At the DFT-PBEsol level, a film, in (001) orientation, of HfC (about 12 Å thick, with tungsten in place of the outermost hafnium) shows a vacuum work function of 4.1 eV.